Calculated properties

According to MACE-MPA-0 (machine-learned potential), CoNiGeSi (space group Pm) (remark: without LO-TO splitting) has a highest optical phonon frequency at Γ of 361 cm⁻¹. According to GGA-PBEsol, Co6VSi4 (space group P-6m2) (in the Co6ZrSi4 lattice) has an average nearest-neighbor distance of 2.273 Å and an average nearest-neighbor distance at the 12-coordinate V site of 2.823 Å. At the GGA-PBEsol level, NbCo2 (space group P63/mmc) (under biaxial strain of +0.8% in the (0001) plane) shows a computed electronic band gap of 0.00 eV. In experiments on unstrained NbCo2 (MgCu2 type, Fd-3m), the band gap is 0 eV (a metal, no gap). According to PET-OMat-S (machine-learned potential), NiCuAl4 (space group P3m1) (-3% equibiaxial strain in (10-10), other strain components zero) has an energy difference ΔE with respect to the unstrained lattice of 22.46 meV/atom and an average in-plane normal stress (+ tensile, − compressive) of -9.198 GPa.